Simulation summary

- C13H12N2O2 (P-1), biaxially strained by +2.4% in the (001) plane: r2SCAN+D4 calculated E_gap 2.56 eV
- ordered Al0.25Ga0.75Te0.75Se0.25 (Cm), biaxially strained by -0.5% in the (001) plane: r2SCAN+D3(BJ) strain energy per atom 0.534 meV atom⁻¹, mean biaxial stress (tension positive) -0.534 GPa